Crystal & Symmetry & Case & Functional & Surface energy [J/m2] \\
\hline
monoclinic Cu$_2$(PO$_4$)F & C2/c & (001) slab, a half layer of Cu termination above OF, 2 O, Cu, O, P, P, O, Cu, 2 O, OF, 2 Cu and OF & r²SCAN & 0.63 \\
tetragonal CaIr$_2$Si$_2$ & I4/mmm & (103) slab, Ir termination above Si & r²SCAN & 1.62 \\
distorted infinite-layer CaFeO$_2$ & - & (001) slab, Ca termination above 2 O & r2SCAN+U & 1.12 \\
melilite-type Ba$_2$MgGe$_2$O$_7$ & - & (100) slab, O termination above Ba & r²SCAN & 1.15 \\
monoclinic NiCr$_2$S$_4$ & C2/m & (20$\bar{1}$) slab, S termination above Cr & r²SCAN & 0.58 \\
orthorhombic V$_3$Sn & Cmcm & (001) slab, V$_3$Sn termination above V$_3$Sn & r²SCAN & 1.71 \\
ThCr2Si2-type ScCo$_2$Si$_2$ & - & (103) slab, Co termination above Si & r²SCAN & 2.06 \\
monoclinic YSc$_3$O & P2$_1$/c & (10$\bar{1}$) slab, Sc termination above YSc$_2$O & r²SCAN & 1.18 \\